Computed values

| Compound | Symmetry | System | Theory | Average nearest-neighbor outward relaxation at the defect site [Å] | Largest displacement of a host atom [Å] |
|---|---|---|---|---|---|
| Ge3Si11 | Cm | neutral silicon-on-germanium antisite defect (site 3 of 3), 28-atom simulation cell | GGA-PBEsol | -0.038 | 0.041 |
| Ba4GeP | P4/mmm | neutral phosphorus-site vacancy, 24-atom simulation cell | r2SCAN meta-GGA | 0.121 | 0.122 |
| ordered W0.25Mo0.75S0.5Te1.5 | Cm | neutral molybdenum-site vacancy (site 3 of 3), 24-atom simulation cell | r²SCAN+rVV10 | 0.001 | 0.525 |
| MgY3Zn4 | R-3m | neutral zinc-site vacancy (8-fold site), 32-atom simulation cell | r2SCAN meta-GGA | -0.037 | 0.206 |
| Fe3Co5 | R-3m | neutral Fe vacancy (site 2 of 2), 32-atom cell | r2SCAN meta-GGA | -0.022 | 0.036 |
| Pt7Ni5 | P2/m | neutral platinum-site vacancy (next to 2 Ni and 10 Pt), 24-atom simulation cell | r2SCAN meta-GGA | -0.049 | 0.063 |
| TiTaAl4 | I-4m2 | neutral aluminum-site vacancy (next to 8 Al and 4 Ta), 24-atom simulation cell | r2SCAN meta-GGA | -0.013 | 0.073 |
| ordered Ta0.625Nb0.375C | P4/mmm | neutral tantalum-site vacancy (site 2 of 2), 32-atom simulation cell | r2SCAN meta-GGA | 0.027 | 0.077 |